First-principles data

r²SCAN predicts that D022 Ga₃Hf (#139) has a resistivity rise at 300 K of 0.36 % per K, a resistivity at 77 K of 2.0 μΩ cm, a resistivity of 8nm wire along best of three axes at 300 K of 30 μΩ cm, a current weighted mean free path at 300 K of 14 nm, a Drude lifetime at 300 K of 14 fs and an electronic thermal conductivity by Wiedemann Franz at 300 K of 64 W/(m K).
HSE06 + SOC predicts that conduction-band electrons in ordered Sr₀.₂₅Ca₀.₇₅SnO₃ (#6) has a Seebeck coefficient at 900 K (doping 1e+18 per cm³) of -513 μV/K, a Seebeck coefficient at 900 K (doping 1e+19 per cm³) of -317 μV/K and a Seebeck coefficient at 900 K (doping 1e+20 per cm³) of -139 μV/K.
r²SCAN gives TiGaSbO₆ (#102) an electronic permittivity of 4.92, an ionic permittivity of 18.1, a refractive index of 2.22, a birefringence of 0.148, a reflectance below the gap of 0.143 and an electronic polarisability of 13.0 Å³ per formula unit.
r²SCAN predicts that GaScCaS₄ (#74) (temperature: 300 K) has a lattice thermal conductivity within one 100 nm grain (a) of 4.0 W/(m K), a lattice thermal conductivity within one 100 nm grain (b) of 4.6 W/(m K) and a lattice thermal conductivity within one 100 nm grain (c) of 4.5 W/(m K).